Calculated properties

Calculations on V$_4$ZnGeC$_2$ (P$\bar{6}$m2) with DFT (r2SCAN) yield a (ρλ)_max (worst transport axis) of 33.9 ×10⁻¹⁶ Ω m².
With DFT (r2SCAN), we obtain for Pt$_9$CuSb$_2$ (P4/mmm) a (ρλ)_max (worst transport axis) of 30.3 ×10⁻¹⁶ Ω m².